| Crystal | Case | Functional | Remark | Initial-state contribution to the Zn 1s binding energy shift from the average over Zn atoms in the defect-free film [eV] | Initial-state Zn 1s core-level binding energy shift relative to the same atom in the defect-free structure [eV] |
|---|---|---|---|---|---|
| a-InGaZnO4 | Zn atom (bonded to 4 O; 3.80 Å from the defect) at an O vacancy holding one H (charge -1; as H on metal; the missing O was bonded to 1 Ga and 2 Zn; nearest metals Ga at 1.7 Å, Zn at 1.9 Å, Zn at 2.1 Å, Ga at 3.2 Å and Ga at 3.6 Å) | r2SCAN meta-GGA | not checked against measurements; a learned potential made the glass; it may ionize in a larger cell; metals trap two of the electrons, and in HSE06 such forms are almost never as stable as charge +1; without the cell's charged background, about 0.2 eV higher per unit of positive charge; with the core hole its sign may differ | -0.46 | -0.04 |